Calculations on a surface O atom (bonded to 3 Hf, and to Al of the adsorbate; 1.3 Å below the adsorbate-free surface's top heavy atom) beside intact adsorbed AlMe3 on hydroxylated m-HfO₂(1̄11) with terminal and bridging OH coverages of 2.3 and 2.3 nm⁻² (coverage 0.76 per nm²) with r2SCAN+rVV10 yield a min. O-Hf bond distance of 2.20 angstrom, a maximum O–Hf bond length of 2.21 angstrom and a length of the O-Al bond to the adsorbed species of 1.94 angstrom.